First-principles data

K9Mn2As2F7 in I4/mmm | r2SCAN meta-GGA | volume 21.4 Å³/atom
perovskite KNiF3 in Pm-3m | r2SCAN+U | lead of parallel spins with both orders on one structure -72.4 meV per magnetic atom | change of the lead of parallel spins for each 1% more volume 2.32 meV per magnetic atom | excess volume of parallel spins over the opposed order 0.65 % | size of the moments with parallel spins over that in the opposed order 1.02
LiBeN in P21/c | DFT (PBE) | density 1.94 g/cm³ | energy above competing phases -114 meV/atom | cohesive energy 4.41 eV/atom
wurtzite FeN in P63mc | DFT (PBE) | net magnetic moment 0.00 μB/atom
MgMnF4 in P21/c | HSE06 hybrid DFT | narrowing of the HSE06 gap on aligning the spins 0.81 eV | HSE06 gap with parallel spins 4.75 eV
ordered Zr0.5Ti2.5Te in P-4m2 | DFT (PBE) | density 6.62 g/cm³ | energy above competing phases 112 meV/atom | cohesive energy 4.99 eV/atom | states at Fermi level 1.50 per eV per atom
CaMnSi in P4/nmm | DFT (PBE) | calculated band gap 0.00 eV
TlBiHgF6 in P-6 | HSE06 hybrid DFT | volume 15.2 Å³/atom